First-principles data

According to r2SCAN+rVV10, ScCuCaTe3 in Pnma has a mean Bader basin volume (Ca) of 14.8 Å³, a mean Bader basin volume (Cu) of 15.0 Å³, a mean Bader basin volume (Sc) of 11.6 Å³ and a mean Bader basin volume (Te) of 39.6 Å³.
At the r2SCAN level, TiCo4Ga in F-43m shows a mean Bader basin volume (Ti) of 10.1 Å³, a mean Bader basin volume (Co) of 12.4 Å³ and a mean Bader basin volume (Ga) of 14.3 Å³.
According to r2SCAN, Bi3AuZr5 in P6_3/mcm has a mean Bader basin volume (Zr) of 17.2 Å³, a mean Bader basin volume (Au) of 24.6 Å³ and a mean Bader basin volume (Bi) of 31.1 Å³.
According to r2SCAN, Ag3ScCa2 in P4/mmm has a mean Bader basin volume (Ca) of 15.0 Å³, a mean Bader basin volume (Sc) of 12.4 Å³ and a mean Bader basin volume (Ag) of 32.2 Å³.
According to r2SCAN, CrTlTeO6 in P-31c has a mean Bader basin volume (Tl) of 15.7 Å³, a mean Bader basin volume (Cr) of 7.6 Å³, a mean Bader basin volume (Te) of 8.6 Å³ and a mean Bader basin volume (O) of 12.8 Å³.
According to r2SCAN, Ni6ScSi6 in P6/mmm has a mean Bader basin volume (Sc) of 10.0 Å³, a mean Bader basin volume (Ni) of 11.4 Å³ and a mean Bader basin volume (Si) of 13.0 Å³.
At the r2SCAN level, Ag2RhSr3 in Pnma shows a mean Bader basin volume (Sr) of 23.0 Å³, a mean Bader basin volume (Rh) of 31.4 Å³ and a mean Bader basin volume (Ag) of 40.3 Å³.
According to r2SCAN, In6Ir4Sr in I-42m has a mean Bader basin volume (Sr) of 19.3 Å³, a mean Bader basin volume (Ir) of 23.7 Å³ and a mean Bader basin volume (In) of 21.5 Å³.
At the r2SCAN level, Ag5Y2F12 in C2/m shows a mean Bader basin volume (Ag) of 18.3 Å³, a mean Bader basin volume (Y) of 12.7 Å³ and a mean Bader basin volume (F) of 15.2 Å³.
At the r2SCAN level, RhRu6Ta5 in Immm shows a mean Bader basin volume (Ta) of 12.9 Å³, a mean Bader basin volume (Ru) of 17.4 Å³ and a mean Bader basin volume (Rh) of 16.3 Å³.
At the r2SCAN+rVV10 level, CaIn2Te4 in Cccm shows a mean Bader basin volume (Ca) of 16.2 Å³, a mean Bader basin volume (In) of 21.7 Å³ and a mean Bader basin volume (Te) of 43.5 Å³.
At the r2SCAN+U+rVV10 level, CuSeO4·5H2O in P-1 shows a mean Bader basin volume (Cu) of 9.2 Å³, a mean Bader basin volume (H) of 1.7 Å³, a mean Bader basin volume (Se) of 8.5 Å³ and a mean Bader basin volume (O) of 16.5 Å³.
According to r2SCAN, Pd3Sb in I4/mmm has a mean Bader basin volume (Pd) of 15.9 Å³ and a mean Bader basin volume (Sb) of 17.4 Å³.
At the r2SCAN level, IrCo2 in C2/m shows a mean Bader basin volume (Co) of 10.3 Å³ and a mean Bader basin volume (Ir) of 15.9 Å³.
According to r2SCAN, monoclinic Cu2O4Se has a mean Bader basin volume (Cu) of 11.1 Å³, a mean Bader basin volume (Se) of 15.2 Å³ and a mean Bader basin volume (O) of 12.7 Å³.
At the r2SCAN+U level, NbW3(PO4)6 in P1 shows a mean Bader basin volume (Nb) of 8.9 Å³, a mean Bader basin volume (W) of 10.8 Å³, a mean Bader basin volume (P) of 2.8 Å³ and a mean Bader basin volume (O) of 16.2 Å³.
At the r2SCAN level, kagome SnFe in P6/mmm shows a mean Bader basin volume (Fe) of 13.2 Å³ and a mean Bader basin volume (Sn) of 23.5 Å³.
According to r2SCAN, Al2AuCo in P4/mmm has a mean Bader basin volume (Co) of 18.5 Å³, a mean Bader basin volume (Au) of 23.7 Å³ and a mean Bader basin volume (Al) of 6.4 Å³.
At the r2SCAN level, Ni3Al2 in P4/mmm shows a mean Bader basin volume (Ni) of 15.4 Å³ and a mean Bader basin volume (Al) of 5.6 Å³.
At the r2SCAN+rVV10 level, CsTeSe3 in P21/c shows a mean Bader basin volume (Cs) of 38.8 Å³, a mean Bader basin volume (Te) of 32.3 Å³ and a mean Bader basin volume (Se) of 32.3 Å³.
At the r2SCAN level, AgNa3H4 in Pmn2_1 shows a mean Bader basin volume (Na) of 10.7 Å³, a mean Bader basin volume (Ag) of 29.8 Å³ and a mean Bader basin volume (H) of 14.4 Å³.
According to r2SCAN, Mg23Y6S in Fm-3m has a mean Bader basin volume (Y) of 21.5 Å³, a mean Bader basin volume (Mg) of 20.5 Å³ and a mean Bader basin volume (S) of 28.3 Å³.
According to r2SCAN, YPdCuSn in F-43m has a mean Bader basin volume (Y) of 14.4 Å³, a mean Bader basin volume (Pd) of 21.2 Å³, a mean Bader basin volume (Cu) of 16.4 Å³ and a mean Bader basin volume (Sn) of 22.6 Å³.
At the r2SCAN level, Sn3Pd2Sr2 in C2/m shows a mean Bader basin volume (Sr) of 20.5 Å³, a mean Bader basin volume (Pd) of 25.0 Å³ and a mean Bader basin volume (Sn) of 28.8 Å³.
At the r2SCAN level, delta-In3Cu7 shows a mean Bader basin volume (Cu) of 13.1 Å³ and a mean Bader basin volume (In) of 17.5 Å³.
According to r2SCAN+U, KUO3 in Pm-3m has a mean Bader basin volume (K) of 18.4 Å³, a mean Bader basin volume (U) of 15.3 Å³ and a mean Bader basin volume (O) of 15.4 Å³.
At the r2SCAN level, Ni2La4C5 in Pmm2 shows a mean Bader basin volume (La) of 21.5 Å³, a mean Bader basin volume (Ni) of 15.3 Å³ and a mean Bader basin volume (C) of 14.0 Å³.
At the r2SCAN level, Co16Sc6Si7 in Fm-3m shows a mean Bader basin volume (Sc) of 10.9 Å³, a mean Bader basin volume (Co) of 13.0 Å³ and a mean Bader basin volume (Si) of 13.3 Å³.
According to r2SCAN+U, Cr3RbF9 in P6/mmm has a mean Bader basin volume (Rb) of 28.7 Å³, a mean Bader basin volume (Cr) of 8.1 Å³ and a mean Bader basin volume (F) of 14.8 Å³.
At the r2SCAN level, Al2Au8Ca in C2/m shows a mean Bader basin volume (Ca) of 13.2 Å³, a mean Bader basin volume (Au) of 22.0 Å³ and a mean Bader basin volume (Al) of 6.8 Å³.
According to r2SCAN, CoFe3 in Cmmm has a mean Bader basin volume (Fe) of 11.4 Å³ and a mean Bader basin volume (Co) of 11.6 Å³.
According to r2SCAN+U, VLaF6 in Fm-3m has a mean Bader basin volume (La) of 19.7 Å³, a mean Bader basin volume (V) of 7.8 Å³ and a mean Bader basin volume (F) of 17.2 Å³.